Q: What does r²SCAN on r²SCAN+rVV10 geometries give for a freestanding (101)-oriented tetragonal ZrO2 (P42/nmc) thin film with a thickness of 5 cation layers (indexed on a 3.6 × 3.6 × 5.2 Å cell, with 2 H2O taken up on each face per 45 Å² cell) (remark: the same calculation in r2SCAN+rVV10 missed its lab check)?
A: The surface energy σ (mean of both faces, relative to the crystal and free H2O at 0 K) is 0.28 J/m2 and the E_ads per H2O on the clean slab (negative if exothermic) is -1.366 eV.